At the r2SCAN+rVV10 level, initially bare tetragonal SrTiO3(001), TiO2-ended, after replacing 5.0 O per nm² by S (1.21 nm² cell) (remark: a rebuilt layer, which a real surface needn't reach; from a provisional projection) shows an average ICOHP of uncleaved strontium–oxygen back bonds before the surface is modified (raised surface Sr with 4 added S attached) of -0.69 eV and a mean ICOHP of unbroken Sr–O backbonds after surface modification (lifted surface Sr bound to 4 added S) of -0.31 eV.